PBEsol gives ZnMgO2 (space group Cm, No. 8) (biaxially strained by +1.5% in the (001) plane) a volume of 12 Å3/atom.
PET-MAD-S 1.6 (machine-learned potential) gives Ge5Si3 (space group Pm, No. 6) a formation energy per atom of 0.0 eV per atom.
LDA predicts that SrBaOSe (space group P4/mmm, No. 123) has a volume of 26 Å3/atom.
PBE predicts that CoRuSi2 (space group Pmm2) (on the lattice of CoNiSi2) has an electronic density of states near the Fermi level (within about 0.2 eV) of 0.661 states/eV per atom, a Fermi velocity averaged over the Fermi surface of 2.670 10⁵ m/s, a spin polarization near the Fermi level of 2.70 % and a maximum local spin moment of 0.467 μB.
PBE predicts that Ni5Pd3 (space group I4/mmm) (+1% biaxial strain in the (001) plane, other dimensions held) has a mean NN distance of 2.620 Å, a smallest first-neighbour distance of palladium of 2.620 Å and a maximum first-shell Pd–neighbour separation r_max of 2.676 Å.
PET-OMat-S (machine-learned potential) predicts that Co2BaAsPO8 (space group R3, No. 146) (biaxially strained by -2% in the (0001) plane) has a volume of 13 Å3/atom.
PBE+D3(BJ) gives Si4CGe3 (space group Amm2, No. 38) (+0.8% [010] uniaxial strain) a volume of 18 Å3/atom.
PBE gives NiCoMn2 (space group Pmmm, No. 47) (under 8 GPa) a volume of 11 Å3/atom.
PET-OMat-S (machine-learned potential) gives Cd4MgS5 (space group I-4m2, No. 119) an isotropic shear modulus μ (Hill approximation) of 18.25 GPa, an E_VRH of 49.19 GPa, a C11 of 83.81 GPa, a C12 of 31.57 GPa, a C13 of 46.81 GPa and a C33 of 66.52 GPa.
PBEsol gives HfTiCN (space group R3m, No. 160) (-1.5% [0001] uniaxial strain) a cell length a of 3.137 Å, a lattice constant c of 15.02 Å, a calculated density of 9.823 g/cm3, a mean NN distance of 2.181 Å, a smallest first-neighbour distance of hafnium of 2.233 Å and a maximum first-shell Hf–neighbour separation r_max of 2.239 Å.
PBE+D3(BJ) predicts that wurtzite AlN (space group P63mc, No. 186) (biaxially strained by +0.8% in the (10-10) plane) has a static relative permittivity of 9. Measurements on unstrained AlN (wurtzite, P63mc) find a static permittivity of 8.5 (approximate).
PBE predicts that SnHfSr2S6 (space group C2/m, No. 12) (under 1.5 GPa) has a cell length a of 12.05 Å, a lattice parameter b of 6.937 Å, a lattice constant c of 7.033 Å, a calculated density of 4.633 g/cm3, a mean NN distance of 2.611 Å and an average distance from the S site to its 2 nearest neighbors of 2.541 Å.
SCC-DFTB (tight binding) predicts that diamond (C) (biaxially strained by +1% in the (001) plane) has a strain-induced change in total energy of 4.445 meV per atom and a mean in-plane stress σ∥ (positive = tensile) of 12.42 GPa.
PET-MAD-S 1.6 (machine-learned potential) predicts that In3BiPAs3 (space group Amm2, No. 38) has a formation energy per atom of -0.1 eV per atom.
PBE+D3(BJ) predicts that Sb4S3Se3 (space group Pm) (+2.4% biaxial strain in the (001) plane, other dimensions held) has a mean NN distance of 2.604 Å, a smallest first-neighbour distance of antimony of 2.486 Å and a maximum first-shell Sb–neighbour separation r_max of 3.397 Å.
MACE-MPA-0 (machine-learned potential) predicts that KPtS6I (space group P312) (-1.5% biaxial strain in the (10-10) plane) has a volume of 29 Å3/atom.
PBEsol gives TaAlN2O (space group C2/m, No. 12) (biaxially strained by +0.8% in the (001) plane) a mh* (harmonic average over directions) of 0.816 m0, a strain-induced change in total energy of 1.989 meV per atom and a mean in-plane stress σ∥ (positive = tensile) of 3.578 GPa.
PBEsol gives WMoSi4 (space group C2/m) (+2% uniaxial strain along [100]) a maximum first-shell W–neighbour separation r_max of 2.666 Å and an average lateral strain of -0.328 %.
PET-OMAD-S (machine-learned potential) predicts that Hg8S5Se3 (space group P3m1, No. 156) (+1.6% [0001] uniaxial strain) has a volume of 27 Å3/atom.
vdW-DF-cx predicts that monoclinic InSe (space group C2/m) has a mh* (harmonic average over directions) of 0.234 m0. In the lab, InSe (γ, R3m) shows a hole mass of 0.17 m_e (along c, photoluminescence).
PBEsol gives SnGeSi2O8 (space group Cmm2, No. 35) (+1.2% [100] uniaxial strain) a calculated energy gap of 2.3 eV.
PBEsol predicts that BAl3N4 (space group P-43m, No. 215) (under 4 GPa) has a calculated minimum direct energy gap of 3.248 eV.
r2SCAN predicts that Cu9In2Sn (space group P-3m1) has an electronic density of states near the Fermi level (within about 0.4 eV) of 0.265 states/eV per atom.
r2SCAN0 gives AlScInLuO6 (space group R3, No. 146) a calculated minimum direct energy gap of 6.556 eV.